Calculated properties

V_O–F complex near the a-SiO2/a-InGaZnO4 interface, model 2, in the amorphous SiO2, 1.8 Å away from interface 2; DFT-HSE06 (remark: one site in one model; not checked against measurements); binding energy (positive if bound) relative to interstitial F 5.4 Å into the amorphous SiO2, Fermi level at the VBM of amorphous InGaZnO4 2.06 eV; binding energy (positive if bound) relative to interstitial F 5.4 Å into the amorphous SiO2, Fermi level at mid-gap of amorphous InGaZnO4 3.38 eV; F binding energy relative to interstitial F 5.4 Å into a-SiO2, positive if bound, E_F at the CBM of a-InGaZnO4 4.08 eV